SiO2 on Si(001) (model 4), Si dangling bond (backed by three O) with added F (charge 0; 4.0 Å into the amorphous SiO2 from the interface; nearest its centre are F at 0.8 Å, Si at 0.8 Å and O at 2.0 Å) in a stack / PBEsol on HSE06 geometries (remark: atoms' shifts narrowly missed their lab check; one small model of the interface) / defect-induced Si 2p core-level binding-energy shift without final-state effects, for an individual atom 4.2 Å from the defect centre -0.04 eV / defect-induced Si 2p core-level binding-energy shift without final-state effects, for an individual atom 4.5 Å from the defect centre 0.04 eV
pseudomorphic Si0.5Ge0.5/Si(001), Ge vacancy (charge 0; 7.8 Å into the Si0.5Ge0.5 from the interface; nearest its centre are Si at 2.0 Å, Si at 2.0 Å and Ge at 2.1 Å) in a stack / PBEsol on HSE06 geometries (remark: atoms' shifts narrowly missed their lab check; one small model of the interface) / initial-state ΔBE(Si 2p) due to the defect (avg. of 2 atoms, 2.0 Å from defect center) 0.33 eV / initial-state ΔBE(Ge 2p) due to the defect (avg. of 2 atoms, 2.1 Å from defect center) 0.04 eV / defect-induced Si 2p core-level binding-energy shift without final-state effects, for an individual atom 3.5 Å from the defect centre 0.27 eV / initial-state ΔBE(Si 2p) due to the defect (avg. of 2 atoms, 3.6 Å from defect center) 0.26 eV / defect-induced Ge 2p core-level binding-energy shift without final-state effects, for an individual atom 3.6 Å from the defect centre 0.08 eV / initial-state ΔBE(Si 2p) due to the defect (avg. of 3 atoms, 3.8 Å from defect center) -0.07 eV
SiO2 on Si3N4, N dangling bond (backed by two Si) with Se in place of the N (charge +1; spin moment 1 μB; 5.5 Å into the amorphous Si3N4 from the interface; nearest its centre are Se at 0.0 Å, Si at 2.3 Å and Si at 2.3 Å) in a stack / PBEsol on HSE06 geometries (remark: atoms' shifts narrowly missed their lab check; one small model of the interface) / defect-induced chemical shift of the silicon 2p binding energy (initial state, one atom, lower-valued of 2 environments at 2.3 Å from the defect centre) 0.77 eV / initial-state ΔBE(Si 2p) due to the defect (single atom, higher ΔBE of 2 site types 2.3 Å from defect center) 0.87 eV / defect-induced N 1s core-level binding-energy shift without final-state effects, for an individual atom 2.3 Å from the defect centre 1.41 eV / initial-state ΔBE(N 1s) due to the defect (avg. of 2 atoms, 3.0 Å from defect center) 0.47 eV / defect-induced initial-state N 1s binding-energy shift averaged over 2 atoms 3.1 Å from the defect center (lower-valued of 2 site types at that distance) 0.48 eV / initial-state ΔBE(N 1s) due to the defect (single atom, higher ΔBE of 2 site types 3.1 Å from defect center) 0.66 eV
SiO2 on (11-20) 4H-SiC, Si on C's site (charge +4; 2.4 Å into the 4H-SiC from the interface; nearest its centre are Si at 0.0 Å, C at 1.9 Å and C at 1.9 Å) in a stack / PBEsol on HSE06 geometries (remark: atoms' shifts narrowly missed their lab check; one small model of the interface; includes a wider rearrangement of the stack; atoms move off their sites) / defect-induced chemical shift of the silicon 2p binding energy (initial state, one atom, lower-valued of 2 environments at 3.2 Å from the defect centre) 1.59 eV / initial-state ΔBE(Si 2p) due to the defect (single atom, higher ΔBE of 2 site types 3.2 Å from defect center) 1.93 eV / defect-induced O 1s core-level binding-energy shift without final-state effects, for an individual atom 3.4 Å from the defect centre 3.47 eV